Computed values

Calculations on an ordered monolayer of the carboxylic acid C7H5F9O2 (R-COOH → RCOO* + ½ H2, R = 1H,1H,2H,2H-perfluorohexyl) on (111) face of bare aluminum (2.9 × 10¹⁴ molecules/cm², 1 per cell) with BEEF-vdW on rev-vdW-DF2 geometries (remark: not checked against measurements; a thicker slab binds a little more weakly) yield a reaction energy per molecule relative to the uncoated surface and gas-phase molecules (negative = favorable) of -2.09 eV.